Simulation summary

[r²SCAN, Reuss's bound at 300 K] MgCo2O4 (R3m): bulk modulus in the Reuss approximation at T = 300 K from the r2SCAN meta-GGA = 190.6 GPa